Q: What does HSE06 give for a ZrCuSiAs-type LaZnAsO(100) slab (P4/nmm, tetragonal) (terminated by LaZnAsO over LaZnAsO, from the bulk band edges)?
A: The CBM depth below vacuum is 2.63 eV.

Task: estimate the r2SCAN result for an Ir3 Si5(010) slab (P21/c, monoclinic) (terminated by a half layer of Ir2Si2 over Si, 2 Ir, Si, Si, 2 Si, 2 Ir, Si, Si, Ir, 2 Si, 2 Si, Ir, Si, Si, 2 Ir, 2 Si, Si, Si, 2 Ir, Si, Ir2Si2 and Si, from the bulk band edges).
Answer: CBM depth below vacuum 3.73 eV

Q: What does HSE06 give for a Pd2 S4 U1(101) slab (I41/a, tetragonal) (terminated by S over 3 Pd, from the bulk band edges)?
A: The CBM depth below vacuum is 4.63 eV.

Task: estimate the HSE06 result for an orthorhombic perovskite YGaO3(001) slab (terminated by O over 2 O and Y, from the bulk band edges).
Answer: CBM depth below vacuum 1.09 eV

Task: estimate the r2SCAN result for a Ge1 Hg2 P4 Si1(001) slab (I-4, tetragonal) (terminated by a half layer of P over HgGe, from the bulk band edges).
Answer: CBM depth below vacuum 4.32 eV

Q: What does r²SCAN+rVV10 give for an In1 La3 Te6(010) slab (Cmc21, orthorhombic) (terminated by 2 Te over Te, from the bulk band edges)?
A: The CBM depth below vacuum is 4.31 eV.

Q: What does HSE06 give for a B2 Cu2 S3 Se1(30-1) slab (C2, monoclinic) (terminated by S over Cu, from the bulk band edges)?
A: The CBM depth below vacuum is 3.26 eV.

Task: estimate the HSE06 result for a chalcopyrite CuInTe2(001) slab (terminated by a half layer of Te over CuIn, from the bulk band edges).
Answer: CBM depth below vacuum 3.66 eV

Task: estimate the r2SCAN result for an AgScCr2O8·2H2O(001) slab (P-1, triclinic) (terminated by a half layer of Ag over O, from the bulk band edges).
Answer: CBM depth below vacuum 5.26 eV

Task: estimate the HSE06 result for the (100) surface of Sr2TiMoO6 (C2/m) (ending in 2 O over Sr2TiMoO2, from the bulk band edges).
Answer: CBM depth below vacuum 4.21 eV

Q: What does r2SCAN give for a Ba2 Cu1 O7 Si2(001) slab (P-421m, tetragonal) (terminated by 2 Ba over 2 O, from the bulk band edges)?
A: The CBM depth below vacuum is 0.92 eV.

Q: What does HSE06 give for a Mg1 Mo3 S4(010) slab (P-1, triclinic) (terminated by S over S and Mg, from the bulk band edges)?
A: The CBM depth below vacuum is 3.29 eV.